First-principles data

[r2SCAN] Pd13 Sn9 (P3₁21): energy of formation = -0.49 eV/atom